KOsOBr₄ [C2/m] by LDA (remark: doubtful: it includes the strain energy of another functional's geometry) -> formation energy -1.11 eV per atom
η-Ti₃Cu₃O by MACE-MPA-0 (machine-learned potential) -> formation energy -0.86 eV per atom
TiNi₃Zn₂ [P4/mmm] by GAM (remark: doubtful: it includes the strain energy of another functional's geometry) -> formation energy -0.26 eV per atom
Ta2Fe3Ga [P63/mmc] by PBEsol -> formation energy -0.32 eV per atom
Ba₂SrMnO₆ [Fm3̄m] by PBEsol -> formation energy -2.22 eV per atom
Hg₂Mg₂BeSe₃Te₂ [Cm] by PBEsol -> formation energy -0.55 eV per atom
Ti₄CrGa₃ [I4/mmm] by PBEsol -> formation energy -0.39 eV per atom
MgSc2Au4In [R-3m] by AM05 (remark: doubtful: it includes the strain energy of another functional's geometry) -> formation energy -0.73 eV per atom
NbMo2Al12 [Cm] by PBEsol -> formation energy -0.21 eV per atom
MgTiAuAg [F4̄3m] by MACE-MPA-0 (machine-learned potential) -> formation energy -0.28 eV per atom
CaAuIn₂ [Cmcm] by r2SCAN -> formation energy -0.64 eV per atom
RuPdP [F4̄3m] by MACE-MPA-0 (machine-learned potential) -> formation energy -0.44 eV per atom
CaMg₂CdTe₃Se [Immm] by HSE06 -> formation energy -1.08 eV per atom
ordered Cs₀.₅Rb₀.₅CdSb₀.₅As₀.₅ [P1] by vdW-DF2 (remark: doubtful: it includes the strain energy of another functional's geometry) -> formation energy -0.38 eV per atom
Ni₃Cu₅In₄ [P3̄m1] by PET-OMat-S (machine-learned potential) -> formation energy 0.00 eV per atom
Cu₂TiF₆ [P3̄1m] by WC (remark: doubtful: it includes the strain energy of another functional's geometry) -> formation energy -2.28 eV per atom